* otherwise bare AlN(0001) with a 2x2 array of Al adatoms, reaction SiH2Cl2(g) → SiH2Cl* + Cl* (dissociative adsorption; SiH2Cl goes to the Al rest atom and Cl to the Al adatom) at an adatom and the nearest rest atom (bare Al and bare Al), 1.00 nm² supercell: rev-vdW-DF2//r2SCAN+rVV10 (remark: not checked against measurements) energy of reaction from the separated reactants to the product, minimized over the sites tried -2.50 eV
* clean InAs(110), reaction Bi (adatom) + As (top layer) → Bi (top layer) + As (adatom) (an adatom's exchange into the top layer), 1.57 nm² cell: HSE06-D3(BJ)//r2SCAN+rVV10 (remark: not checked against measurements) reaction energy (ΔE_rxn) 0.67 eV
* reaction HfCp2(NH)* → HfCp(NH)* + (Cp)* on Hf/N-terminated HfN(100): r2SCAN+rVV10//rev-vdW-DF2 (remark: this method puts whole depositions too far uphill; an adsorbate's ring lies on the surface, and has nearly left its metal) reaction energy E_rxn, non-interacting separate adsorbates -0.26 eV
* unmodified (1̄11) face of monoclinic-phase ZrO₂, ligand transfer O* + TiF4 → O-TiF3* + F*, which hands F to a top Zr atom (originally bonded to 6 O), 1.33 nm² surface cell: ωB97M-V//r2SCAN+rVV10 (remark: not checked against measurements; the ligand ends on another atom) product energy relative to the isolated reactants, at the most favourable site found -3.19 eV
* hydrogenated amorphous silicon carbide (SiC:H) with 42% H (modelled as Si40C44H60), reaction Si-Si + H2S → Si-SH + H-Si of one molecule with one Si-Si bond, at one 2.21 Å bond picked for a low transition state, with the attacked Si bonded to 1 H, 2 C and 1 Si, and the leaving Si to 3 C and 1 Si at angles of 88°, 100° and 115° to the bond: r2SCAN+rVV10 (remark: this method missed its lab check on reaction energies; the glass is a bond-switching model; other bonds change too; the attacked bond doesn't fully break) ΔE_rxn (vs. free molecule + empty glass, negative = favourable) 0.96 eV
* Si(100)-2×1 surface with one OH and one H per dimer and all OH groups aligned on one side of the row, reaction O-H* + O-Ta(NMe2)4* → (O)2Ta(NMe2)3* + HNMe2 (later ligand exchange; following O-H* + Ta(NMe2)5 → O-Ta(NMe2)4* + HNMe2; the grafted Ta is bonded to one O of the surface), 1.18 nm² supercell: RPBE//r2SCAN+rVV10 (remark: not checked against measurements; may be largely strain) energy of the separated products relative to the initial state -1.00 eV, ΔEr to the adsorbed state, before desorption -0.24 eV, desorption energy E_des of the gaseous product -0.76 eV
* amorphous Ga2O3, reaction Ga-O + H2 → Ga-H + H-O of one molecule with one Ga-O bond, at one 1.92 Å bond picked as typical, with the attacked Ga bonded to 5 O, and the leaving O to 3 Ga at angles of 113° and 115° to the bond: r2SCAN+rVV10 (remark: this method missed its lab check on reaction energies; a learned potential made the glass; other bonds change too; the search is unsure in glasses with a metal; reducing the cations instead may be far more favourable) ΔE_rxn (vs. free molecule + empty glass, negative = favourable) 1.00 eV
* reaction Al(N(CH3)2)(acac)* → Al(N(CH3)2)* + acac* on Al/Cu-terminated θ-CuAl2(101), acac: acetylacetonate: r2SCAN+rVV10//rev-vdW-DF2 (remark: this method puts whole depositions too far uphill) reaction energy E_rxn, non-interacting separate adsorbates 0.66 eV
* reaction Mo(N(CH3)2)* + H* → Mo* + HN(CH3)2* on Mo/Si-terminated tetragonal MoSi2(110): optB88-vdW//rev-vdW-DF2 (remark: this method puts whole depositions too far uphill) reaction energy E_rxn, non-interacting separate adsorbates 0.30 eV
* CH₂CHCHCH(a) → CH₂CHCCH(a) + H(a) on the Rh(100) facet: r2SCAN+rVV10//rev-vdW-DF2 (remark: not checked against measurements) reaction energy E_rxn, non-interacting separate adsorbates -0.44 eV
* hydroxylated monoclinic HfO₂(001) surface bearing 7.6 bridging OH per nm², reaction O-H* + O-InMe2* → (O)2InMe* + CH4 (later ligand exchange; following O-H* + InMe3 → O-InMe2* + CH4; the grafted In is bonded to two O of the surface), 1.06 nm² supercell: rev-vdW-DF2//r2SCAN+rVV10 (remark: not checked against measurements) energy of the separated products relative to the initial state -0.13 eV, ΔEr to the adsorbed state, before desorption -0.32 eV, desorption energy E_des of the gaseous product 0.20 eV
* dissociation of adsorbed SiH₂Cl₂ into adsorbed SiHCl₂ and adsorbed H on Ni-terminated δ-Ni₂Si(100), axes ordered b < a < c, at a CH₂CHCH₂ precoverage of 2.9 nm⁻², surface cell area 1.05 nm²: rev-vdW-DF2 (remark: not checked against measurements; the layer rearranges into a higher form than its reference, and a lower one may exist) reaction energy E_rxn, non-interacting separate adsorbates -0.09 eV
* SiH₃CH₃* → SiH₂CH₃* + H* on Cl-precovered Co/Si-terminated CoSi(100) (8.5 Cl/nm²), surface cell area 1.17 nm²: RPBE//rev-vdW-DF2 (remark: not checked against measurements; the surface itself rearranges; the layer rearranges into a higher form than its reference, and a lower one may exist) reaction energy E_rxn, non-interacting separate adsorbates 1.25 eV
* HI(ads) → H(ads) + I(ads) on Ir(111) with 5.8 I atoms per nm² preadsorbed, surface cell area 1.03 nm²: r2SCAN+rVV10//rev-vdW-DF2 (remark: not checked against measurements) reaction energy E_rxn, non-interacting separate adsorbates -1.10 eV
* a-InGaZnO₄, reaction Ga-O + CH3OH → Ga-OCH3 + H-O of one molecule with one Ga-O bond, averaged over 3 representative bonds: PBE0-D3(BJ) on r2SCAN+rVV10 geometries (remark: the same calculation in r2SCAN+rVV10 missed its lab check on reaction energies; a learned potential made the glass; the search is unsure in glasses with a metal; many such bonds gave no path; at some sites the attacked bond doesn't fully break; at some sites it includes a lasting rearrangement of the glass) ΔE_rxn (vs. free molecule + empty glass, negative = favourable) 1.87 eV
* the reaction Ru(tmm)* → Ru* + tmm* on Al/Ru-terminated RuAl(110), tmm: trimethylenemethane: RPBE//rev-vdW-DF2 (remark: this method puts whole depositions too far uphill) reaction energy E_rxn, non-interacting separate adsorbates 0.39 eV